According to HSE06, a Si dangling bond (backed by three Si, a model of the Pb1 centre) with added SH near the interface of SiO2 on (001) silicon (located in Si, interface 2 at a distance of 0.7 Å) (remark: one site in one model) has a M_tot (spin) for charge state 0 of 0.00 μ_B.
At the HSE06 level, a C vacancy with 4 N in place of 4 Si beside it near the interface of SiO2 on the polar faces of 4H-SiC (distance from interface 1 3.8 Å, within 4H-SiC, (0001) Si-face in contact with SiO2) (remark: one site in one model) shows a M_tot (spin) for charge state +3 of 1 μ_B and a Hirshfeld spin moment of the N atom carrying the most spin, charge state +3 of 0.39 μ_B.
According to HSE06, near-interfacial V_O defect with one N atom added, a-SiO2 on a-InGaZnO4 (d_int = 6.4 Å (in a-InGaZnO4, from interface #1)) (remark: one site in one model) has a M_tot (spin) for charge state +4 of 1 μ_B, a length of the shortest bond formed by the N atom, with O, charge state +4 of 1.31 Å, a q_IAO(N), charge state +4 of 0.10 e and a Hirshfeld spin moment of the N atom carrying the most spin, charge state +4 of 0.50 μ_B.
At the HSE06 level, an O vacancy decorated with H and F near the interface of amorphous Al2O3 on amorphous InGaZnO4 (d_int = 0.4 Å (in a-Al2O3, from interface #2)) (remark: one site in one model) shows a M_tot (spin) for charge state +2 of 0.00 μ_B.
According to HSE06, near-interface Sn_Zn plus H in an a-Al2O3/a-InGaZn4O7 stack (d_int = 2.3 Å (in a-InGaZn4O7, from interface #1)) (remark: one site in one model) has a M_tot (spin) for charge state +1 of 0.00 μ_B.
At the HSE06 level, hydrogen interstitial close to the amorphous HfO2/amorphous SiO2 interface (2.1 Å inside a-SiO2 from interface 1, coordinated by 1 O (q = +1) or by 1 Hf and 1 Si (q = -1)) (remark: one site in one model) shows a M_tot (spin) for charge state +1 of 0.00 μ_B, a length of the shortest bond formed by the H atom, with O, charge state +1 of 0.963 Å and a q_IAO(H), charge state +1 of 0.44 e.
At the HSE06 level, near-interfacial oxygen vacancy in the Si4O5N2/Si(001) system (site in the amorphous Si4O5N2 film, 4.8 Å off interface 2, CN = 2 (Si)) (remark: one site in one model) shows a M_tot (spin) for charge state 0 of 0.00 μ_B and a shortest Si-Si distance across the vacancy in charge state 0 of 2.52 Å.